Computed values

Task: estimate the DFT-PBEsol result for Bi at the Σ5 (001) twist grain boundary in fcc Cu (one solute atom per 0.64 nm²) (remark: the same calculation in r2SCAN missed its lab check).
Answer: solute segregation energy to the lowest-energy site from a substitutional site in bulk Cu (negative if bound) -1.10 eV